Calculated properties

| formula | symmetry | system | functional | remark | result |
|---|---|---|---|---|---|
| La2O3 | P-3m1 | A-type structure, in tension along [2-1-10], other stresses relaxed | r2SCAN | past the first instability in r2SCAN | dilatation at 7.5% applied strain in tension 2.2 %; dilatation at 10% applied strain in tension 3.3 %; dilatation at 12.5% applied strain in tension 4.4 %; dilatation at 15% applied strain in tension 5.7 %; dilatation at 17.5% applied strain in tension 7.0 %; dilatation at 20% applied strain in tension 8.3 % |
| amorphous ternary oxide containing gallium and zinc in a mole ratio of 5 to 1 | - | O atom (bonded to 3 Ga at 1.85 to 2.00 Å), defect-free, quenched sample 4 | r2SCAN | such values missed their lab check; a learned potential made the glass | ¹⁷O quadrupole coupling C_Q (eQV_zz/h) 4.22 MHz; electric field gradient asymmetry parameter 0.65 |
| α-Al2O3 | R-3c | Ga on Al's site next to interstitial H, net spin 0 μB at charge +1 and 1 μB at charge 0, in a metastable form at charge +1 | HSE06 | one charge is never the lowest (negative U); the carrier changes its orbital on the way; one vibration describes it poorly; from an extrapolated curve; such barriers missed their lab check, and real ones can be far lower | E_b,n (classical, CC diagram, q = +1 before capture) 0.42 eV; activation barrier for capture of an electron at charge +1, Marcus model 0.26 eV |
| Pt(MeCp)Me3 adsorbed on hydroxylated monoclinic HfO2(001), with 7.6 bridging OH per nm² | - | coverage 0.95 per nm², intact | r2SCAN+rVV10 | - | shortest bond length between an H atom of the adsorbate and an Hf atom of the surface 2.73 angstrom; largest Δr(Pt–C) upon adsorption -0.025 angstrom |